TiWAl₂ [P4/mmm] / PET-MAD-S 1.6 (machine-learned potential) / C44 109.5 GPa / Voigt-Reuss-Hill Poisson ratio ν_VRH 0.298 / vL (polycrystal) 5.598 km s⁻¹ / transverse acoustic velocity vT in polycrystalline form 3.001 km s⁻¹ / Debye characteristic temperature from elastic data 399.6 K
CaCl2 [Fm-3m] / PBE+D3 / ΔHf -2.55 eV per atom [lab value: CaCl2 (orthorhombic C35, Pnnm): formation enthalpy -785.8 kJ/mol (298 K)]
B₂NP [P4̄m2] / PBEsol / GH 214.5 GPa / VRH-averaged elastic modulus E 491.6 GPa / C11 515.6 GPa / C12 39.74 GPa / C13 118.2 GPa
Ru₃Pt [P6̄m2] / PBEsol / lowest ω_opt(Γ) (< 0 if imaginary) 86.04 cm⁻¹ / phonon-induced electrical resistivity parallel to the basal plane at 300 K 8.623 micro-ohm cm / e-ph resistivity at 300 K (I ∥ c) 16.52 micro-ohm cm / EPC constant λ 0.385 / electronic MFP λe (T = 300 K) 6.777 nm